DFT-PBEsol gives tetragonal As2 In3 P1 in I-4m2, No. 119 (+3% (001) biaxial strain) an out-of-plane strain normal to (001) of -3.497 %.

DFT (r2SCAN) gives tetragonal La2 Na2 O10 Si3 in I4/mmm, No. 139 (-0.8% (001) biaxial strain) an out-of-plane strain normal to (001) of 0.691 %.